According to PBEsol on rescaled r2SCAN geometries, interstitial N paired with interstitial O in Cu (Fm-3m, #225) (108-atom host supercell) (remark: not checked against measurements) has a binding energy Eb in the most energetically favorable arrangement identified (positive values indicate attraction) of 0.059 eV. According to r2SCAN+rVV10, the reaction H2(g) → H* + H* (dissociative adsorption; H goes to the Al rest atom and H to the Al adatom) at an adatom and the nearest rest atom (bare Al and bare Al) on clean AlN(0001)-(2×2) surface with Al adatoms (A_cell = 1.00 nm²) has a H-Al distance at the transition state (a bond that the reaction forms, shorter of two) of 1.71 Å, a H-Al distance at the transition state (a bond that the reaction forms, longer of two) of 2.10 Å, a H-H distance at the transition state (a bond that the reaction breaks) of 1.01 Å and a lower limit of the transition-state imaginary vibrational frequency of 470 cm⁻¹. At the r2SCAN level, Cl on the Ir site at the coincidence interface between IrAl(110) and Ta-terminated TaN(0001) in the WC structure (solute on an Ir site 0.6 Å from the interface, one per 1.14 nm², 9:16 cell match, 5.9° rotation, TaN strain -0.4% and -4.2%) (remark: not checked against measurements; an idealized interface, with no sites tried inside the TaN) shows a segregation energy E_seg (zero: solute substituting in bulk IrAl, negative: bound) of -1.69 eV. At the one-shot HSE06 on r2SCAN+rVV10 orbitals and geometries level, a free-standing HfO2 slab (parent phase: monoclinic P21/c, orientation: (110), cation layers: 8) (each face losing 3 O per 38 Å² and gaining 2 F for every O lost) (remark: this method missed its lab check; the k-mesh can miss a band edge) shows an IP (bulk VBM, average of both sides) of 10.66 eV. According to rev-vdW-DF2, Cl* on clean Ta(110) (surface coverage 0.81 /nm²) (remark: the same calculation in r2SCAN+rVV10 missed its lab check) has an adsorption energy (negative if bound) of -4.77 eV and an Ead referenced to 0.5 Cl2 of -3.35 eV. According to r2SCAN, an O atom (bonded to 2 Ga and 1 Zn; 2.69 Å from the defect) at an O vacancy holding two H (charge +2; as one H on metal and a hydroxyl; the missing O was bonded to 2 In and 2 Zn; nearest metals Zn at 1.8 Å, In at 2.1 Å, In at 2.4 Å, Zn at 3.0 Å and Ga at 3.4 Å) in amorphous In-Ga-Zn oxide (In:Ga:Zn = 1:1:2) (remark: such values missed their lab check; a learned potential made the glass) has a ¹⁷O quadrupolar coupling constant C_Q of 3.99 MHz and an EFG tensor asymmetry of 0.78. At the r2SCAN level, an O atom (bonded to 2 In and 1 Ga; 3.69 Å from the defect) at interstitial H (charge -1; as a hydroxyl; nearest metals Zn at 2.5 Å, In at 2.5 Å, In at 2.6 Å, Zn at 2.6 Å and In at 3.6 Å) in reduced-density amorphous InGaZnO4 (ρ = 5.24 g cm⁻³) (remark: not checked against measurements; a learned potential made the glass; metals trap two of the electrons, and in HSE06 such forms are almost never as stable as charge +1; includes a lasting rearrangement of the glass; without the cell's charged background, about 0.2 eV higher per unit of positive charge; with the core hole its sign may differ) shows an initial-state O 1s core-level shift (CLS) from the mean O binding energy in the defect-free film of 0.34 eV and a change in the atom's initial-state O 1s binding energy on introducing the defect of 0.15 eV. At the r2SCAN molecular dynamics level, the recoil ejection of O from the surface of fluorinated α-Al2O3(0001), with 15.3 bridging F per nm² (kick along the outward normal to the O atom, which has 4 O-Al bonds to the surface and lies 2.07 Å below the highest atom, 1.37 nm² cell at 0 K, one trajectory after a recoil of 23.24 eV) shows a net upward shift of the oxygen atom 58.33 fs into the trajectory of 3.52 Å, a net upward shift of the oxygen atom 73.47 fs into the trajectory of 4.01 Å, a net upward shift of the oxygen atom 91.91 fs into the trajectory of 4.58 Å and a net upward shift of the oxygen atom 106.66 fs into the trajectory of 5.03 Å. According to LAK on r2SCAN geometries, germanium (space group Fd-3m) substitutionally doped with nitrogen to 3.4×10²⁰ atoms/cm³ (0.781 atomic percent) (regularly spaced neutral dopants, constrained to the pristine r2SCAN cell, no SO coupling, CBM assigned to the L point) (remark: not checked against measurements) has a doped-to-undoped conduction band velocity ratio at the filling level for one electron per dopant, corrected for supercell band folding of 0.69, a spectral weight of the unfolded conduction band at the level corresponding to one electron per dopant of 82 %, a N-projected weight of the conduction band at the EF expected for one electron per dopant of 3.3 % and a CB weight on replaced host atom (undoped, at EF for n = N_dopant) of 0.8 %. According to r2SCAN, Ti at the [1-10]-tilt Σ11 (113) symmetric grain boundary in fcc Rh (solute in place of Rh, solute density per area 2.78 nm⁻²) has a minimum Ti–Rh separation of 2.46 Å, a Ti solute Bader net charge of 1.54 e and a grain boundary expansion relative to the clean boundary, measured along the boundary normal of 0.01 Å. At the rev-vdW-DF2 level, HCN(a) → CH(a) + N(a) on the Ni(111) facet (remark: this method missed its lab check) shows an activation energy from the adsorbed reactant of 1.23 eV and an ETS − E(gas-phase reactant) of -0.47 eV. At the a collision-limit estimate on CCSD(T)//PBE0-D3(BJ) level, the gas-phase reaction SeH(NHMe) → SeH + NHMe (remark: not checked against measurements) shows a log10 of an upper bound on the high-pressure rate constant in s⁻¹ at 200 °C of -6.3, a log10 of an upper bound on the high-pressure rate constant in s⁻¹ at 300 °C of -2.1 and a log10 of an upper bound on the high-pressure rate constant in s⁻¹ at 400 °C of 0.8. According to r2SCAN ΔSCF, an O dopant on an As site neighboring a B dopant on a Ga site (O_{As}–B_{Ga}) in zinc-blende AsGa (charge -1, atom: B with 1 O at 1.31 Å and 2 As at 2.13 Å, part of the defect) (remark: such values missed their lab check, which had only other elements; one k-point can split like atoms by about 0.3 eV) has a ΔEB(B 1s) relative to B_Ga (q = 0) of 0.35 eV, an initial-state B 1s binding-energy shift with respect to the B_Ga defect with charge 0 of -0.35 eV and a final-state screening term in ΔEB(B 1s) relative to B_Ga(q = 0) of 0.70 eV. According to r2SCAN+rVV10, a surface Ru atom (bonded to H and 9 Ru, and to C of the adsorbate; level with the adsorbate-free surface's top heavy atom; one of 2 alike) beside the adsorbed product of the step Et* → CH2=CH2* + H* (earlier: Et is adsorbed alone) on clean (0001) surface of ruthenium (at a coverage of 0.99/nm²) (remark: the product may have lower forms) has a Ru-H bond distance of 1.95 Å, a length of the shortest ruthenium–ruthenium bond of 2.58 Å, a largest bonded Ru–Ru distance of 2.77 Å and a bond length between surface Ru and adsorbate C of 2.33 Å. At the r2SCAN level, scandium-doped wurtzite AlN (16.7% of cation sites) (unstressed, disorder represented by a single Al40Sc8N48 quasirandom cell) (remark: the same calculation in r2SCAN+rVV10 missed its lab check) shows a thickness-extensional coupling factor squared, k_t² of 11.8 %. According to r2SCAN+rVV10//rev-vdW-DF2, the reaction IrF* → Ir* + F* on Ir(211) precovered with 7.3 CO per nm² (slab cell with a surface area of 1.09 nm²) (remark: this method puts whole depositions too far uphill; the layer rearranges into a higher form than its reference, and a lower one may exist; the layer rearranges into a lower form than its reference; the layer has a lower arrangement that the search missed) has a ΔE_rxn (species adsorbed separately) of 0.60 eV.